Computed values

Task: estimate the HSE06 + spin-orbit coupling result for electrons in Na2Mg(SO3)2·2H2O (space group P-1, no. 2).
Answer: thermoelectric power at 600 K and a carrier density of 1e+18 cm⁻³ -627 μV K⁻¹, thermoelectric power at 600 K and a carrier density of 1e+19 cm⁻³ -429 μV K⁻¹, thermoelectric power at 600 K and a carrier density of 1e+20 cm⁻³ -239 μV K⁻¹ and thermoelectric power at 600 K and a carrier density of 1e+21 cm⁻³ -94 μV K⁻¹

Task: estimate the r2SCAN + spin-orbit coupling result for holes in half-Heusler TiRhSb (space group F-43m) (remark: The undoped crystal's own electrons and holes change the coefficient by 10 μV/K or more up to 10¹⁹ per cm³ at 900 K, and the second set's often at heavier doping and lower temperature too. Those values hang on the gap, and on giving electrons and holes the same relaxation time).
Answer: thermoelectric power at 300 K and a carrier density of 1e+18 cm⁻³ 590 μV K⁻¹, thermoelectric power at 300 K and a carrier density of 1e+19 cm⁻³ 394 μV K⁻¹, thermoelectric power at 300 K and a carrier density of 1e+20 cm⁻³ 209 μV K⁻¹ and thermoelectric power at 300 K and a carrier density of 1e+21 cm⁻³ 79 μV K⁻¹